Computed values

compound & symmetry & case & method & formation energy from the elements [eV atom⁻¹] \\
\hline
AlRb3O3 & C2/m, #12 & - & r²SCAN & -2.11 \\
ScMg32Rh31Si32 & Cm & no spin & r²SCAN & -0.72 \\
ordered BeSn0.5Si0.5P2 & I-4, #82 & - & HSE & -0.36 \\
dithulium trisulfide (Tm2S3) & P21/m, #11 & - & r²SCAN & -2.39 \\